Simulation summary

Ge4SnS2Se3 [R-3m]; r2SCAN meta-GGA; formation energy: -0.18 eV/atom
Cs2Au2SeS5 [#5]; DFT (PBEsol); formation energy: -0.50 eV/atom
CuAlS2 [#194]; MACE-MPA-0 (machine-learned potential); formation energy: -0.73 eV/atom
CdHg2Zn2Se5 [#160]; DFT (PBEsol); formation energy: -0.43 eV/atom
Zr2Sn [#139]; PET-MAD-S 1.6 (machine-learned potential); formation energy: -0.57 eV/atom
AgCr4MnSe8 [#216]; PET-OMat-S (machine-learned potential); formation energy: -0.49 eV/atom
B1 USb; MS0; formation energy: 0.12 eV/atom [experiment: formation enthalpy -138.5 kJ/mol, or -0.7177 eV/atom (298.15 K, direct reaction calorimetry)]
CaCuO2 [#65]; DFT (PBEsol); formation energy: -1.79 eV/atom
MnFe4Co2Pt [#139]; rMS-RPBEl (remark: doubtful: it includes the strain energy of another functional's geometry); formation energy: -0.10 eV/atom
Fe5PtNi6 [#65]; r2SCAN meta-GGA (remark: doubtful: it includes the strain energy of another functional's geometry); formation energy: -0.12 eV/atom
HgSnZnSe3 [#156]; WC (remark: doubtful: it includes the strain energy of another functional's geometry); formation energy: -0.34 eV/atom
Sr3MnO [#221]; r2SCAN meta-GGA; formation energy: -1.02 eV/atom
RhCo3Ni [#44]; MACE-MPA-0 (machine-learned potential); formation energy: 0.05 eV/atom
FeNi2Al4 [I4/mmm]; r2SCAN meta-GGA; formation energy: -0.46 eV/atom
Ti4Ag3AuHg8 [#139]; MACE-MPA-0 (machine-learned potential); formation energy: 0.07 eV/atom
Ru6Al5Pb [#65]; PET-MAD-S 1.6 (machine-learned potential); formation energy: -0.46 eV/atom
Ti4CrCu3 [#123]; r2SCAN meta-GGA (remark: doubtful: it includes the strain energy of another functional's geometry); formation energy: -0.04 eV/atom
TaNi6Sb [P4/mmm]; MACE-MPA-0 (machine-learned potential); formation energy: -0.23 eV/atom
SrNiBr6 [#148]; PET-OMat-S (machine-learned potential); formation energy: -0.98 eV/atom
In2BiAs [#115]; SevenNet-0+D3(BJ) (machine-learned potential); formation energy: 0.00 eV/atom
MgIrLi2 [#139]; AM05; formation energy: 0.00 eV/atom
Ta2MoSiC4 [#156]; DFT (PBEsol); formation energy: 0.18 eV/atom
MgFeIr2 [Fm-3m]; PET-OMat-S (machine-learned potential); formation energy: -0.17 eV/atom
YCuP2Se6 [#163]; r2SCAN+D3(BJ); formation energy: -0.64 eV/atom
NaBrF6 [R-3m]; DFT (PBEsol); formation energy: -1.46 eV/atom
PbHfSe3 [#221]; DFT (PBEsol); formation energy: -0.67 eV/atom
Ni2Ge [P-62m]; RPA@r2SCAN; formation energy: -0.26 eV/atom [experiment: Ni2Ge (Pnma): formation enthalpy -0.38 eV/atom (298 K)]
Cu2Al2SiGeSe8 [#5]; r2SCAN meta-GGA; formation energy: -0.61 eV/atom
InSbTe2 [#12]; DFT (PBEsol); formation energy: -0.08 eV/atom
Ti6HfAl [#187]; HSE06 hybrid DFT (remark: doubtful: it includes the strain energy of another functional's geometry); formation energy: -0.06 eV/atom
Hf3GaC2 [P63/mmc]; DFT (PBEsol); formation energy: -0.93 eV/atom
Pb7S2Se2Te3 [#166]; DFT (PBEsol); formation energy: -0.46 eV/atom